Computed values

According to DFT-PBEsol, CdAg3 (#62) has a N(E) within ~0.4 eV of EF of 0.278 states/eV per atom and an energy relative to the Pm-3m phase of 9.44 meV/atom.
At the DFT-r2SCAN level, Mg2LuTaO6 (#146) shows an atomic volume of 11.4 Å³ per atom.